First-principles data

mBJ run on Mg2Cd3ZnS6 (P2/m, No. 10), -3% axial strain in the [001] direction (remark: doubtful: the cell's symmetry or starting geometry may have kept it from a lower structure) finished: theoretical energy gap = 1.57 eV
PBEsol run on Gd3Si2 (P4/mbm, No. 127) finished: crystallographic density Dx = 7.516 g/cc, mean nearest-neighbor separation = 2.793 Å, unit-cell parameter a = 7.504 Å, lattice parameter c = 4.143 Å, mean distance between the Gd site and its first-shell neighbors = 3.035 Å
r2SCAN+D3(BJ) run on NaTaI6 (C2/m, No. 12), (010) in-plane biaxial strain of +1% finished: E_strained − E_unstrained = 0.778 meV atom⁻¹, mean biaxial stress (tension positive) = 0.311 GPa
HLE17 run on NbSe2Cl2, two-dimensional (2D) nanosheet, in-plane uniaxial ε = -1%, ⊥ shortest lattice translation finished: IP = 6.89 eV
r2SCAN+SOC run on Al3Mo2Cu (P4/mmm, No. 123) finished: mean density of states in a window of roughly ±0.2 eV centred on EF = 0.491 states/eV per atom
LDA run on ZrCoNiZn (F222, No. 22), (110) in-plane biaxial strain of -1.5% finished: mean density of states in a window of roughly ±0.2 eV centred on EF = 0.685 states/eV per atom, average band velocity magnitude at EF = 3.272 10⁵ m/s
SevenNet-l3i5 (machine-learned potential) run on GaSnBi2 (Fm-3m, No. 225) finished: E_form = 0.14 eV atom⁻¹
PBEsol run on FePtNi14 (Amm2, No. 38), (100) in-plane biaxial strain of -2.25% finished: magnetic moment = 0.70 μB per atom
HSE06 run on ZrTl2Ga (I4/mmm, No. 139) finished: theoretical energy gap = 0.00 eV
r²SCAN run on In2Al4N5P (P3m1) finished: crystallographic density Dx = 4.507 g/cc, mean nearest-neighbor separation = 1.952 Å, unit-cell parameter a = 3.356 Å, lattice parameter c = 16.57 Å, mean distance between the phosphorus site and the 4 closest atoms = 2.308 Å
r²SCAN run on BaSnBi2 (Cmcm, No. 63), (100) in-plane biaxial strain of +1% finished: theoretical energy gap = 0.00 eV
MACE-MPA-0 (machine-learned potential) run on RuNiCu3Al5 (P4mm, No. 99) finished: B0 = 146 GPa